First-principles data

1. cubic CTi2, partner: Ru(0001): r²SCAN+rVV10 DFT (r2SCAN+rVV10) work of adhesion to the ruthenium (0001) surface 5.86 J m-2